First-principles data

B3LYP-D4/C-PCM with no outer waters gives [Sn(NH₂OH)(OH)(H₂O)₂]⁺(aq) (distorted seesaw, singlet, ligand bound by 1 O on N, protonated at amine N; ligand, in any protonation state: hydroxylamine) a bond length from Sn to the ligand's O on N of 2.202 Å, a Sn–OH distance of 2.104 Å, a min. Sn–water bond length of 2.532 Å and a longest Sn–OH2 bond length of 2.575 Å.